{"formula": "LaRuSn2", "sg": "Cmcm, No. 63", "xc": "r2SCAN", "ωp [eV]": 4.04, "r.m.s. Fermi speed [×10⁵ m/s]": 4.59, "λ × ρ0 [×10⁻¹⁶ Ω m²]": 14.8, "min. plasma freq. [eV]": 2.66, "maximum plasma frequency [eV]": 4.71, "resistivity × MFP along the best axis [×10⁻¹⁶ Ω m²]": 11.2}
{"formula": "ZnScAlS4", "sg": "Imma", "xc": "r2SCAN", "ΔEf [eV atom⁻¹]": -1.49}
{"formula": "SrMo3O6(PO4)2", "sg": "P2_1/m, No. 11", "xc": "r²SCAN+U shifted to the HSE06 gap", "refractive index along the b axis at 589 nm": 1.99, "index of refraction at 589 nm along a principal axis tilted 41° from a": 2.08, "index of refraction at 589 nm for light polarized 19° from the c-axis": 2.19}
{"formula": "Rb3Pb2NpSe6", "sg": "C2/m", "xc": "r²SCAN+rVV10", "average QTAIM atomic volume of Rb [Å^3]": 28.8, "average QTAIM atomic volume of Pb [Å^3]": 25.6, "average QTAIM atomic volume of Np [Å^3]": 20.3, "average QTAIM atomic volume of Se [Å^3]": 37.5}
{"formula": "LiNbO3-type PbZnO3", "xc": "r2SCAN", "ΔEf [eV atom⁻¹]": -1.22}
{"formula": "TiAs2", "sg": "C2/m, No. 12", "xc": "r2SCAN", "electric field gradient (EFG) Vzz at titanium nuclei [×10²¹ V/m²]": -2.21, "ηQ(Ti)": 0.47, "size of the Ti NMR quadrupolar coupling CQ [MHz]": 13.2, "highest NQR transition frequency for Ti [MHz]": 2.76}
{"formula": "SrLa14Y", "sg": "P4/mmm, No. 123", "xc": "r2SCAN", "ΔEf [eV atom⁻¹]": 0.02}
{"formula": "Nb2IrTe6", "sg": "C2/m, No. 12", "xc": "r²SCAN+rVV10", "reflectance (λ = 450 nm) [%]": 40, "reflectance (λ = 550 nm) [%]": 35, "reflectance (λ = 633 nm) [%]": 35, "reflectance (λ = 650 nm) [%]": 35}
{"formula": "Cs6PbBr8", "sg": "R-3, No. 148", "xc": "r²SCAN+rVV10 shifted to the HSE06 gap", "E_onset (direct absorption, α = 1/μm) [eV]": 4.97, "computed onset–gap separation (E_onset − E_gap) [eV]": 0.02, "E_onset (direct absorption, α = 10/μm) [eV]": 4.99, "coefficient of direct absorption for 589 nm light [per μm]": 0.00, "ideal solar conversion efficiency of a 0.5 micron thick PV cell without phonon-assisted absorption [%]": 0.0}
{"formula": "C13H6S12", "sg": "P-1", "xc": "r²SCAN+rVV10", "E(VB) − E(VB−1) [eV]": 0.57}
{"formula": "La8Mg3", "sg": "C2/m, No. 12", "xc": "r2SCAN", "average QTAIM atomic volume of La [Å^3]": 35.9, "average QTAIM atomic volume of Mg [Å^3]": 31.0}
{"formula": "Ti6MoAl3", "sg": "P2_1/m, No. 11", "xc": "r2SCAN", "average QTAIM atomic volume of Ti [Å^3]": 12.9, "average QTAIM atomic volume of Mo [Å^3]": 24.2, "average QTAIM atomic volume of Al [Å^3]": 20.7}
{"formula": "TiTaNbW", "sg": "F-43m, No. 216", "xc": "r2SCAN", "Re(ε) at 633 nm": -0.05, "imaginary part of the dielectric constant at a wavelength of 633 nm": 15}
{"formula": "FeInF5", "sg": "Immm, No. 71", "xc": "r²SCAN+U", "3d orbital population per Fe atom (occupied states)": 6.1, "barycentre of the filled part of the Fe 3d band referenced to the valence band edge Ev [eV]": -3.10, "5s orbital population per In atom (occupied states)": 0.4, "barycentre of the filled part of the In 5s band referenced to the valence band edge Ev [eV]": -7.32, "5p orbital population per In atom (occupied states)": 0.5, "barycentre of the filled part of the In 5p band referenced to the valence band edge Ev [eV]": -5.37}
{"formula": "Ca2LaPaN4", "sg": "P2/m", "xc": "HSE06", "computed energy band gap [eV]": 2.04}
{"formula": "MgNiAu2O6", "sg": "C2/c, No. 15", "xc": "r²SCAN+U", "electron spin polarisation at εF [%]": 100}